First-principles data

rev-vdW-DF2//r2SCAN+rVV10 gives the reaction W(CO)6 → W(CO)5* + CO* (dissociative adsorption) on clean W(110) (A = 1.13 nm² per surface cell) (remark: r2SCAN+rVV10 missed its lab check on barriers; a barrierless path may exist; a higher saddle may lie on the way; a lower path may exist; the saddle covers only a later part of the step) an E_act, measured from the start of the reaction coordinate of 0.23 eV, a transition-state energy relative to the separated reactants of -4.54 eV and a backward reaction barrier of 0.56 eV.